{"compound": "C5SiN8", "space_group": "I-4, tetragonal", "method": "PET-OMat-S (machine-learned potential)", "remark": "without LO-TO splitting", "highest zone-center phonon [cm⁻¹]": 1519}
{"compound": "ordered PtGe0.25Si0.75", "space_group": "Pm, monoclinic", "method": "WC", "formation energy [eV per atom]": -0.63}
{"compound": "Ti2Nb3N5", "space_group": "C2/m, monoclinic", "system": "uniaxial strain ∥ [100]: -1%", "method": "r2SCAN", "longest distance from Nb to its first shell of neighbours [Å]": 2.220, "mean transverse strain [%]": 0.509}
{"compound": "WMoC", "space_group": "R3m, rhombohedral", "method": "LDA", "density of states within about 0.2 eV of the Fermi level [states/eV per atom]": 0.495, "mean Fermi velocity [10⁵ m/s]": 5.785}